Formula  Space group  Theory  Remark  Mean distance from the Zn site to its 6 nearest neighbours [Å]
ZnH2O2  P-3m1  r2SCAN+D3(BJ)  doubtful  2.107